Calculations on the reaction HCOOH* → HCOO* + H* on Rh(111) precovered with 3.0 PF3 per nm² (1.01 nm² cell) with harmonic transition-state theory on rev-vdW-DF2 (remark: this method missed its lab check on clean surfaces' barriers) yield a log10 of the forward rate constant in s⁻¹ (200 °C) of 10.1, a log10 of the forward rate constant in s⁻¹ (300 °C) of 10.6, a log10 of the forward rate constant in s⁻¹ (400 °C) of 11.0 and a log10 of the backward rate constant in s⁻¹ (300 °C, per site at unit coverages) of 5.2.

With harmonic transition-state theory on rev-vdW-DF2, we obtain for the reaction Mo(PhEt)* + O* → Mo(cyclo[C(CHCH3)CHCHCHCHCH])* + OH* on Mo(321) (PhEt: ethylbenzene) (remark: this method missed its lab check on barriers; an adsorbate's ring lies on the surface, and has nearly left its metal) a log10 of the forward rate constant in s⁻¹ (200 °C, per site at unit coverages) of -4.0, a log10 of the forward rate constant in s⁻¹ (300 °C, per site at unit coverages) of -1.0 and a log10 of the forward rate constant in s⁻¹ (400 °C, per site at unit coverages) of 1.1.